V_O + S near the interface of a-HfO₂ on a-InGaZn₄O₇, 0.2 angstroms inside the HfO₂ (amorphous) from interface 1 | DFT-HSE06 (remark: one site in one model; the defect moves or rebonds away from this site; a lower structure may be missing; not checked against measurements) | dissociation energy for release of a free S atom, EF = E_CBM of a-InGaZn₄O₇ 1.32 eV
gas-phase dissociation Ru(allyl)Cl(CO)3 → Ru(allyl)(CO)3 + Cl | B2GP-PLYP-D3(BJ)//ωB97X-D3(BJ) (remark: not checked against measurements) | BDE at 0 K 3.47 eV
CuAu-type InGaAs₂, Hf_{Ga}, +1 charge state, (001) monolayer superlattice of In and Ga planes approximating the largely random alloy | DFT-r2SCAN | 4-atom average of the As net atomic charge (Bader) at 2.6 Å from the defect center -0.95 e | 8-atom average of the In net atomic charge (Bader) at 4.2 Å from the defect center 0.71 e | 3-atom average of the Ga net atomic charge (Bader) at 4.2 Å from the defect center 0.68 e
single molybdenum adatom on the (111) surface of TiN with a full monolayer of oxygen where the next nitrogen layer would be | RPBE (remark: the same calculation in r2SCAN+rVV10 missed its lab check on metal adatoms; an idealized termination) | adsorption energy referenced to the isolated gas-phase atom (negative if bound) -2.508 eV
gas-phase dissociative ionization e⁻ + AlF3(PMe3) → AlF3⁺ + PMe3 + 2 e⁻ | ωB97M-V//ωB97X-D3(BJ) (remark: not checked against measurements) | thermodynamic threshold (T = 0 K) 15.64 eV
surface reaction CH₃O* → HCHO* + H* on the Al-terminated γ-TiAl(110) surface | optB88-vdW//rev-vdW-DF2 (remark: not checked against measurements) | reaction energy at infinite separation of the adsorbed species -0.19 eV
CH3CH2CH2 adsorbed on Al/Co-terminated CoAl(110) | rev-vdW-DF2 | net adsorbate charge (Bader partitioning of the electron density) -0.59 e | change in work function due to adsorption of one adsorbate per 0.91 nm² -0.57 eV | highest harmonic vibrational frequency of the adsorbate 3008 cm⁻¹
SiO₂(101) (α-cristobalite, 4.9 Si-H/nm²), butanethiol adsorbed, supercell area 1.63 nm², p_gas = 10 Pa | transition-state theory on HSE06-D3(BJ)//r2SCAN+rVV10 (remark: not checked against measurements) | log10 θeq of the intact molecule at 250 °C, neglecting reactions -8.5
HfO2 in P42/nmc, interstitial Fe | DD-RSH-CAM (remark: a lower state may be missing; less sure for a partly filled d or f shell; an unsure finite-size correction; this method missed its lab check) | (5+/6+) level relative to the valence band maximum 1.50 eV | (5+/6+) level's depth below the conduction band minimum 5.81 eV
one palladium atom on an unsupported 1T-SnS₂ monolayer with two sulfur vacancies, one on each side, at the closest possible distance | HSE06+rVV10 on r2SCAN+rVV10 geometries (remark: not checked against measurements) | through-sheet diffusion barrier from where the atom lands 1.62 eV
amorphous InGaZnO4, O atom (bonded to 4 In; 2.46 Å from the defect) at an O vacancy (charge 0; the missing O was bonded to 3 In and 1 Zn; nearest metals In at 1.3 Å, In at 2.1 Å, Zn at 2.2 Å, In at 2.9 Å and Ga at 3.0 Å) | LAK on r2SCAN geometries (remark: such values missed their lab check; a learned potential made the glass) | ¹⁷O quadrupole coupling constant (C_Q) -1.98 MHz
gaseous OsH3, name: osmium trihydride | binary-encounter-Bethe (BEB) theory on Hartree-Fock orbitals with an ωB97M-V threshold (remark: not checked against measurements; Hartree-Fock's electronic state may differ from DFT's) | total ionisation cross section σ_ion for 70 eV electrons 7.81 Å² | total ionisation cross section σ_ion for 100 eV electrons 7.46 Å² | total ionisation cross section σ_ion for 200 eV electrons 5.83 Å² | total ionisation cross section σ_ion for 500 eV electrons 3.40 Å² | total ionisation cross section σ_ion for 1000 eV electrons 2.06 Å²